Computed values

CsScSe2 [R-3m] (gap: own, wavelength: 589, thickness: 500) was studied in r²SCAN+rVV10 with independent particles and r²SCAN+rVV10's gap, at 589 nm, where its real part of the refractive index at 589 nm (provided the direct gap exceeds the photon energy) equals 2.95 and its Δn at 589 nm (for hν < direct E_g) equals 0.307.
Within r²SCAN with independent particles and G0W0's gap, at 589 nm, Ca3AsCl3 [Pm-3m] (gap: G0W0, wavelength: 589, thickness: 500) is found to have a real part of the refractive index at 589 nm (provided the direct gap exceeds the photon energy) of 1.97 and a Δn at 589 nm (for hν < direct E_g) of 0.000.